Computed values

| compound | space group | system | functional | remark | energy barrier [eV] |
|---|---|---|---|---|---|
| Ru | P63/mmc | jump of one solute Ir atom into a neighboring Ru vacancy, 2.7 Å jump with fractional vector 1, 1, 0 | PBEsol | not checked against measurements | 2.66 |
| Rh | Fm-3m | jump of one solute In atom into a neighboring Rh vacancy, 2.69 Å jump with fractional vector 0, 0.5, 0.5 | r2SCAN | not checked against measurements | 0.74 |